crystal  symmetry  case  functional  remark  result
C26H10F4S4  P2_1/c, monoclinic  P = 0.5 GPa  HSE06+D3(BJ)  without LO-TO splitting  highest Γ-point phonon frequency 3268 cm⁻¹
LaLiF4  P4/mmm, tetragonal  -  PBEsol+U+D3(BJ)  doubtful: the cell is unstable against strain in DFT  C11 149.3 GPa; C12 52.37 GPa; C13 26.03 GPa; C33 141.4 GPa; C44 -119.2 GPa
CrNiSi  Pnma  spins up-down-up-down  DFT-r2SCAN  -  highest spin moment of any atom 3.035 μB
MgZnHfO4  Cm, monoclinic  -  DFT-r2SCAN  -  formation energy from the elements -2.94 eV atom⁻¹
Zr2RuNiBi2  I-42d, tetragonal  -  DFT-PBEsol  -  C33 221.8 GPa; C44 54.29 GPa; isotropic Poisson ratio (VRH) 0.300; polycrystalline P-wave velocity 4.539 km s⁻¹; transverse wave speed c_T in a polycrystalline solid 2.426 km s⁻¹; Debye temperature (elastic) 294.0 K
TiSnS2Te2  P-3m1, trigonal  -  r2SCAN+rVV10  doubtful  near-Fermi-level density of states (DOS, window half-width ≈ 0.2 eV) 0.663 states/eV per atom
SiF4  I-43m  at 2 GPa  r2SCAN+D3(BJ)  doubtful  lattice parameter along the a axis 5.048 angstrom
LuScTe2  P-3m1, trigonal  -  PET-OMat-S (machine-learned potential)  -  G_Hill 24.53 GPa; E_VRH 65.17 GPa; C11 81.32 GPa; C12 45.80 GPa; C13 59.32 GPa; C33 82.66 GPa